{"compound": "reaction Mo((CH3)3CN)2(N(CH3)2)2(NH2)* → Mo((CH3)3CN)2(N(CH3)2)2* + NH2* on Mo/N-terminated β-Mo2N(001)", "method": "optB88-vdW//rev-vdW-DF2", "remark": "this method puts whole depositions too far uphill", "Δ_rE for separately adsorbed species [eV]": -1.20}
{"compound": "Ge(SiH3)3-SiH3 + HO2⁻ reaction in aqueous solution (Ge–Si bond oxidation, SiGe cluster model)", "system": "stepwise oxidation mechanism, 3 additional explicit waters, etchant concentration 1 mol/L", "method": "PBE0-D3(BJ)/SMD//B3LYP-D4", "remark": "this method missed its lab check; the change with temperature is unreliable; the vibrations don't confirm a saddle; a lower path may exist; ωB97M-V's barriers for Ge and SiGe are far above those from measured etch rates", "lg(k/s⁻¹) per bond from Eyring theory at 80 °C and c(etchant) = 1 mol/L": 5.8}
{"compound": "parallel bilayer of CdI2-type ZnCl2 on H-MoTe2 midway between AbA BcA and AbA CaB stacking", "system": "stacking written from the bottom layer up, anion sites capitalized, lattice mismatch fully accommodated by strain", "method": "rev-vdW-DF2", "remark": "not checked against measurements; sensitive to the choice of valence shells", "relative energy vs. AbA BcA stacking [meV per unit cell]": 15.31, "van der Waals gap (distance between facing atomic planes) [Å]": 3.475}
{"compound": "CHC on CoAl(110) with mixed Al/Co termination", "system": "simulation cell of 0.91 nm² in the surface plane", "method": "rev-vdW-DF2", "remark": "not checked against measurements", "mean reaction energy per adsorbate for forming the adlayer from CH4(g) and H2(g), at 1.1 nm⁻² [eV]": 2.43, "mean reaction energy per adsorbate for forming the adlayer from CH4(g) and H2(g), at 4.4 nm⁻² [eV]": 2.29, "mean reaction energy per adsorbate for forming the adlayer from CH4(g) and H2(g), at 5.5 nm⁻² [eV]": 2.52, "mean reaction energy per adsorbate for forming the adlayer from CH4(g) and H2(g), at 6.6 nm⁻² [eV]": 2.69, "mean reaction energy per adsorbate for forming the adlayer from CH4(g) and H2(g), at 7.7 nm⁻² [eV]": 2.98, "mean reaction energy per adsorbate for forming the adlayer from CH4(g) and H2(g), at 8.8 nm⁻² [eV]": 3.25}
{"compound": "gaseous Ga(CF3)3⁻", "system": "doublet, anion of: tris(trifluoromethyl)gallium", "method": "ωB97X-D3(BJ)", "Hirshfeld atomic charge of Ga [e]": 0.10, "Hirshfeld charge on each trifluoromethyl ligand [e]": -0.37, "Hirshfeld spin density on Ga": 0.74, "Hirshfeld spin population on each trifluoromethyl ligand": 0.09}
{"compound": "amorphous InGaZnO4 with a low mass density of 4.75 g cm⁻³", "system": "O atom (bonded to 2 Ga and 1 Zn; 3.10 Å from the defect) at interstitial H (charge +1; as a hydroxyl; nearest metals Zn at 2.4 Å, Zn at 2.4 Å, Ga at 2.7 Å, In at 2.9 Å and Zn at 3.4 Å)", "method": "DFT (r2SCAN)", "remark": "such values missed their lab check; a learned potential made the glass", "C_Q(¹⁷O) [MHz]": 5.19, "electric field gradient asymmetry parameter": 0.69}
{"compound": "second reaction intermediate (IM2) in the aqueous-phase Zr–O scission of the ZrO2 model cluster ZrF3-OZr(OH)3 by H3PO4", "system": "3 further explicit waters, etchant at 1 mol/L, a path on which the metal first binds the new group; at this point: with the bond whole and a new group other than water on the metal", "method": "B3LYP-D4/C-PCM", "Zr–O(leaving group) distance [Å]": 2.244}
{"compound": "SI2 + O⁻ channel of DEA to gaseous SOI2", "method": "ωB97M-V//ωB97X-D3(BJ)", "remark": "not checked against measurements", "reaction threshold energy from thermochemistry at 0 K [eV]": 2.28}
{"compound": "one P atom filling a single Ti vacancy 0.2 Å beneath the Si/Ti-terminated (0001) facet of Ti5Si3", "system": "phosphorus relaxes away from the ideal site", "method": "r2SCAN+rVV10 on rescaled rev-vdW-DF2 geometries", "remark": "the same calculation in rev-vdW-DF2 missed its lab check on pure metals; the slab may have a lower magnetic state", "substitutional impurity formation energy (μ_P set by gaseous PH3 minus 3/2 H2, μ_Ti by bulk solid Ti) [eV]": -0.43, "E_seg (vs. equivalent site 5.1 Å deep, negative when this site is preferred) [eV]": -1.60}
{"compound": "Mo(CO)6 adsorbed on bare RuAl(110)", "system": "coverage 1.00 per nm², intact", "method": "r2SCAN+rVV10", "remark": "this method missed its lab check; at best metastable, as a reacted form is lower in r2SCAN+rVV10", "E_ads (negative for stable adsorption) [eV]": -3.82}
{"compound": "first transition state in the aqueous cleavage of the Si-N bond of Si(NHSiH3)(OH)2-NHSiH3 (a cluster model of silicon nitride) by water", "system": "3 further explicit waters, in pure water, associative path; at this point: Si-O forms and 2 H transfers", "method": "ωB97M-V/SMD//B3LYP-D4", "Wiberg bond index (WBI) for the Si-N bond to the departing group": 0.67, "IAO charge on the central Si atom [e]": 1.77, "q_IAO(leaving N) [e]": -1.16, "Si-O WBO (bond being formed)": 0.50}
{"compound": "reaction 3 Mo(PF3)6(g) + 2 Si2Cl6(g) → Mo3Si(s) + 3 SiCl4(g) + 18 PF3(g)", "method": "r2SCAN+rVV10//rev-vdW-DF2", "remark": "this method missed its lab check, putting depositions too far uphill", "reaction energy (electronic) [eV]": 11.43, "free energy of reaction, ΔG_r, at 200 °C and a partial pressure of 1 bar for each gas [eV]": -2.28, "free energy of reaction, ΔG_r, at 300 °C and a partial pressure of 1 bar for each gas [eV]": -4.85, "free energy of reaction, ΔG_r, at 400 °C and a partial pressure of 1 bar for each gas [eV]": -7.36}
{"compound": "gas-phase ion-pair formation e⁻ + HfCp(OH) → HfCp⁺ + OH⁻ + e⁻", "method": "ωB97M-V//ωB97X-D3(BJ)", "remark": "not checked against measurements; spin-contaminated; a ground state's spin is unsure", "reaction threshold energy from thermochemistry at 0 K [eV]": 10.02}
{"compound": "the gas-phase dissociative electron attachment e⁻ + SiH2 → SiH + H⁻", "method": "CCSD(T)//ωB97X-D3(BJ)", "remark": "not checked against measurements", "reaction threshold energy from thermochemistry at 0 K [eV]": 2.52}
{"compound": "(0001)-oriented β-Si3N4 with 6.0 NH2 and 6.0 NH surface species per nm²", "system": "band of the torsion of CH3 bonded to N (mixed with the torsion of CH3 bonded to C; 2 modes per cell) at the reacting site after the step N-H* + Hf(NEtMe)4 → N-Hf(NEtMe)3* + HNEtMe, lateral cell size 1.5 nm²", "method": "DFT (PBEsol)", "remark": "not checked against measurements; the product may have lower forms; less sure, as it couples to atoms that were held; rough, from few k-points", "per-cell infrared absorption intensity summed over x and y in the surface plane [km/mol]": 8.6}
{"compound": "reaction Ru(MeCp)2(g) + 12 (CH3)2NNH2(g) → Ru(s) + 12 CH3NCH2(g) + 12 HCN(g) + 19 H2(g)", "method": "rev-vdW-DF2", "remark": "this method missed its lab check, putting depositions too far uphill", "reaction energy (electronic) [eV]": 22.23, "free energy of reaction, ΔG_r, at 200 °C and a partial pressure of 1 bar for each gas [eV]": -4.38, "free energy of reaction, ΔG_r, at 300 °C and a partial pressure of 1 bar for each gas [eV]": -8.76, "free energy of reaction, ΔG_r, at 400 °C and a partial pressure of 1 bar for each gas [eV]": -13.19}
{"compound": "reaction Rh(hfac)* → Rh* + hfac* on Rh(111)", "system": "hfac: hexafluoroacetylacetonate", "method": "harmonic transition-state theory on r2SCAN+rVV10//rev-vdW-DF2", "remark": "the same calculation in rev-vdW-DF2 missed its lab check on barriers; the slab's lower magnetic state isn't used", "200 °C forward rate constant, log10(k/s⁻¹)": 8.7, "300 °C forward rate constant, log10(k/s⁻¹)": 9.3, "400 °C forward rate constant, log10(k/s⁻¹)": 9.7, "log10(k_rev/s⁻¹) at 300 °C, per site at unit coverages": 10.0}
{"compound": "the reaction Ta(CH3)2Cl* → Ta(CH3)2* + Cl* on Al-terminated Al3Ta(110)", "method": "RPBE//rev-vdW-DF2", "remark": "this method puts whole depositions too far uphill", "Δ_rE for separately adsorbed species [eV]": -0.02}
{"compound": "4H-silicon carbide", "space_group": "P63mc", "system": "F interstitial defect (F(i)), 4H polytype, charge -1, atom: F with 3 Si at 1.87 Å and 6 C at 2.26 to 2.29 Å, part of the defect", "method": "DFT (r2SCAN)", "ground-state Bader charge of F [e]": -0.98}
{"compound": "F on O's site in amorphous In-Zn oxide (In:Zn = 5:1)", "system": "at an O site originally bonded to Zn at 2.04 Å, In at 2.27 Å, In at 2.32 Å, In at 2.43 Å, In at 2.53 Å", "method": "HISS", "remark": "a learned potential made the glass; not checked against measurements; one site in one model", "reaction energy ΔE for V_O (charge +2) + ½F2 → filled site (charge +1) with E_F at the conduction band minimum (negative if favourable) [eV]": -4.85}
{"compound": "hexagonal wurtzite GaN with a cation-site Mg fraction of 4.17% and an anion-site O fraction of 4.17%", "system": "zero stress, one Ga46Mg2N46O2 special quasirandom structure (SQS), single-domain", "method": "DFT (r2SCAN)", "remark": "not checked against measurements", "e33 [C/m2]": 0.77, "e31 [C/m2]": -0.42, "e15 [C/m2]": -0.29, "effective thin-film piezoelectric coefficient e31,f [C/m2]": -0.62}
{"compound": "V_O containing one H in a-In2O3", "method": "hybrid DFT (HSE06)", "remark": "a learned potential made the glass; not checked against measurements; the RPA puts such levels lower in energy; only 7 of 21 sites gave a value; leaves out sites that trap nothing; some of its traps are shallow in r2SCAN, and may ionise in a larger cell", "standard deviation of the ε(+1/-1) transition level across defect sites [eV]": 0.12, "site-to-site variation (standard deviation) of the +1/-1 level, after any energetically favorable hop at each charge [eV]": 0.17}
{"compound": "copper dialuminide", "space_group": "I4/mcm", "system": "F interstitial defect (F(i)), P_F2 = 1 bar, solid solution only, compounds not considered", "method": "r2SCAN+rVV10 on rescaled r2SCAN geometries", "remark": "not checked against measurements; beyond the dilute limit, so only a formal value", "base-10 logarithm of the solid solubility of fluorine at 100 °C in atoms per matrix atom": 38.6, "base-10 logarithm of the solid solubility of fluorine at 400 °C in atoms per matrix atom": 19.4, "base-10 logarithm of the solid solubility of fluorine at 800 °C in atoms per matrix atom": 10.5}
{"compound": "interstitial H near the interface of amorphous HfO2 on monolayer MoS2", "system": "0.3 Å into the monolayer MoS2 from interface 1, bonded to 1 O at charge +1, bonded to 1 Hf at charge -1", "method": "TASK", "remark": "one site in one model; its depth differs with its charge; the same calculation in HSE06 missed its lab check", "effective electron correlation energy, U_eff, of the defect in charge state 0 [eV]": -2.61}
{"compound": "amorphous In-Ga-Zn-O (In:Ga:Zn = 1:3:2)", "system": "Zn atom (neighbours O at 1.90, 2.09, 2.11 and 2.43 Å; H at 1.67 Å; nearest metal In at 2.94 Å; 1.67 Å from the defect) at an O vacancy holding one H (charge -1; as H on metal; the missing O was bonded to 1 In and 2 Ga; nearest metals Ga at 1.5 Å, Ga at 1.7 Å, In at 2.7 Å, Zn at 3.1 Å and In at 3.5 Å)", "method": "HSE06 on r2SCAN geometries", "remark": "such values missed their lab check; a learned potential made the glass; metals trap two of the electrons, and in HSE06 such forms are almost never as stable as charge +1", "⁶⁷Zn NMR quadrupolar coupling parameter C_Q [MHz]": -33.8, "electric field gradient asymmetry parameter": 0.36}
{"compound": "clean (001) surface of C54-type TiSi2", "system": "reaction [C5H7O2]* + Ru(tmm)(CO)3 → [C5H7O2]Ru(tmm)(CO)2* + CO (Ru(tmm)(CO)3 = tricarbonyl(trimethylenemethane)ruthenium) at a full inhibitor layer of acetylacetone (enol) (bound by Hacac → C5H7O2* + H*; 2.6 per nm²), less one molecule per cell,, 1.57 nm² surface unit cell, gas-phase pressure of 10 Pa", "method": "transition-state theory on r2SCAN+rVV10", "remark": "not checked against measurements; an upper limit; assumes that the by-product leaves freely; from a constrained structure, not a true saddle; the final products' energy is unknown; the slab has a lower form; the top may be a constrained point on the way into the layer; with estimated vibrations", "log10 of the site-normalised net rate (s⁻¹) at 150 °C, parallel reactions not considered": -9.1, "log10 of the site-normalised net rate (s⁻¹) at 250 °C, parallel reactions not considered": -5.1, "log10 of the site-normalised net rate (s⁻¹) at 350 °C, parallel reactions not considered": -4.2}
{"compound": "additional C atom in a-Ta2N", "system": "in one cell, at the most stable site, with nearby atoms Ta 2.24, Ta 2.28, Ta 2.31, Ta 2.37, Ta 2.40, Ta 2.41, Ta 2.54 Å away, without zero-point energy", "method": "RPBE on rescaled r2SCAN geometries", "remark": "not checked against measurements; a learned potential made the glass", "solution energy at the most stable site (per atom, from diamond) [eV]": -0.98}
{"compound": "gaseous VBr4", "system": "name: vanadium tetrabromide", "method": "ωB97M-V without VV10//ωB97X-D3(BJ)", "remark": "not checked against measurements", "orientationally averaged static electronic polarizability [Å³]": 19.2}
{"compound": "acetic acid molecule adsorbed on the bare (110) surface of InP", "system": "molecular adsorbate, areal density 0.68 nm⁻²", "method": "RPBE-D3//r2SCAN+rVV10", "remark": "the same calculation in r2SCAN+rVV10 missed its lab check", "E_ads (negative for stable adsorption) [eV]": -0.79}
{"compound": "Lu-doped wurtzite AlN with Lu on 4.17% of cation sites", "system": "zero external stress, single Al46Lu2N48 SQS cell, concerted ferroelectric switching via layered hexagonal geometry", "method": "HSE06 on r2SCAN+rVV10 geometries", "computed band gap (at the transition state) [eV]": 4.42}
{"compound": "surface reaction SiFN(CH3)2(a) → N(CH3)2(a) + SiF(a) over Si-terminated PtSi(011) (axes b < a < c)", "method": "rev-vdW-DF2", "remark": "not checked against measurements", "Δ_rE for separately adsorbed species [eV]": 0.07}
{"compound": "Al(CH3CH(CH2)CH3)F adsorbed on Al-terminated γ-TiAl(110)", "method": "optB88-vdW//rev-vdW-DF2", "remark": "the same calculation in rev-vdW-DF2 missed its lab check", "formation energy referenced to solid Al and gas-phase CH4, HF and H2 [eV]": -0.49}